DFT results

Crystal & Space group & Case & Functional & Remark & Result \\
\hline
Si-O bond breaking by H2O in the water-solvated Si(OH)$_2$F-OSi(OH)$_3$ cluster model of SiO$_2$ & - & pure water, 2 explicit water molecules added, via the associative pathway & LC-ωPBE-D3(BJ)/SMD//B3LYP-D4 & this method missed its lab check; in ωB97M-V/SMD it lies below a neighboring minimum, so is no barrier from that side & Gibbs free energy of the second transition state (H transfer) relative to the separated reactants at 25 °C 48.4 kJ mol⁻¹; ΔG(TS3, H transfer) vs. separated reactants at 25 °C 53.9 kJ mol⁻¹ \\
Ga$_3$AlP$_4$ & P$\bar{4}$3m & zinc-for-gallium substitution (Zn$_\text{Ga}$), ordered phase of the alloy & r²SCAN & - & Bader charge of the Zn atom in charge state -1 0.65 e \\
splitting of the Si–N linkage of Si(OSiH$_3$)(NH$_2$)$_2$-NHSiH$_3$ (a molecular model of silicon oxynitride) by the H$_2$F$_3$⁻ anion in aqueous media & - & extra explicit waters: 3, etchant: 1 M, mechanism: associative & r2SCAN-D4/SMD//B3LYP-D4 & this method missed its lab check & ΔG(INT3, adduct) vs. separated reactants at 25 °C -89.5 kJ mol⁻¹; ΔG$_{IM4}$ relative to the sum of the isolated reactants (adduct, T = 25 °C) -52.2 kJ mol⁻¹; free energy ΔG at 25 °C of transition state 5 (transfer of hydrogen) relative to the free reactants -51.1 kJ mol⁻¹; Gibbs free energy of the fifth intermediate (adduct) relative to the separated reactants at 25 °C -47.8 kJ mol⁻¹; Gibbs free energy of TS6 (Si-N bond cleavage) relative to the separated reactants at 25 °C -33.9 kJ mol⁻¹; relative free energy of the product complex (PC) at 25 °C, with the sum of the isolated reactants set to zero -108.1 kJ mol⁻¹ \\
Al(CH3CH(CH2)CH3)(dmap) adsorbed on Al/Cu-terminated η2-CuAl(001) (axes b < c < a) & - & dmap: 1-dimethylamino-2-propoxide & r2SCAN+rVV10//rev-vdW-DF2 & the same calculation in rev-vdW-DF2 missed its lab check & formation energy w.r.t. Al(s) + CH$_4$(g) + H$_2$O(g) + NH$_3$(g) + H$_2$(g) 4.53 eV \\